Simulation summary

PBEsol on r²SCAN+rVV10 geometries run on periodic (001) heterostructure of alternating BaTiO3 and CaTiO3 perovskite layers, 1 and 1 cation planes in turn, stress-free, space group Pmm2, pseudocubic axes a ≤ b (remark: not checked against measurements) finished: mean Born effective charge of Ti along a = 6.83 e, mean Born effective charge of Ti along b = 5.45 e, mean Born effective charge of Ti along c = 6.80 e, mean Born effective charge of O along a = -3.15 e, mean Born effective charge of O along b = -2.73 e, mean Born effective charge of O along c = -3.14 e
PBEsol on r²SCAN+rVV10 geometries run on CaTiO3 in the perovskite structure with 1 Nd and 1 Al substituting for Ca and Ti, respectively, per 8 f.u., P1, one SQS, σ_ij = 0, pseudocubic frame with a ≤ b ≤ c (remark: not checked against measurements) finished: mean Born effective charge of Ti along a = 6.64 e, mean Born effective charge of Ti along b = 6.66 e, mean Born effective charge of Ti along c = 6.55 e, mean Born effective charge of Al along a = 3.93 e, mean Born effective charge of Al along b = 3.92 e, mean Born effective charge of Al along c = 3.89 e
PBEsol on r²SCAN+rVV10 geometries run on rutile TiO2 codoped with 1 Zn_Ti and 2 Sb_Ti per 16 f.u., space group P1, lowest-energy configuration sampled, fully relaxed at zero pressure, a ≤ b in the parent rutile frame (remark: not checked against measurements; the rutile cell can't hold a distortion that may lower it; its symmetry isn't settled) finished: mean Born effective charge of Ti along a = 5.91 e, mean Born effective charge of Ti along b = 5.92 e, mean Born effective charge of Ti along c = 7.37 e, mean Born effective charge of Sb along a = 5.69 e, mean Born effective charge of Sb along b = 5.69 e, mean Born effective charge of Sb along c = 5.40 e
PBEsol on r²SCAN+rVV10 geometries run on perovskite BaTiO3 with 2 Nd for Ba and 2 Al for Ti in 8 formula units, one quasi-random cell, stress-free, space group Cm, pseudocubic axes a ≤ b ≤ c (remark: not checked against measurements) finished: mean Born effective charge of Ti along a = 6.88 e, mean Born effective charge of Ti along b = 6.28 e, mean Born effective charge of Ti along c = 6.28 e, mean Born effective charge of Al along a = 3.08 e, mean Born effective charge of Al along b = 3.94 e, mean Born effective charge of Al along c = 3.94 e